{"compound": "ordered Ge0.5Si0.5S2", "space_group": "I-4, no. 82", "system": "Si_i^0 center, periodic cell with 30 atoms", "method": "HSE06@PBE", "calculated widest gap near the Fermi level [eV]": 1.882, "calculated gap between filled and empty levels [eV]": 1.882}